Computed values

When Bi3 Sc4 Se1 (Cmmm, No. 65) is calculated with r2SCAN, for the best-conducting or the mean polarisation (remark: above a zero of ε1 at 0.69 eV that is too damped to count), the energy ħω_pl of the lowest plasma resonance (highest-conductivity or mean polarisation) is 15.69 eV.
When Sc4 Zn1 (C2/m, No. 12) (wavelength: 633, thickness: 10) is calculated with PBEsol, for the best-conducting or the mean polarisation (remark: above a zero of ε1 at 1.29 eV that is too damped to count), the energy ħω_pl of the lowest plasma resonance (highest-conductivity or mean polarisation) is 12.72 eV.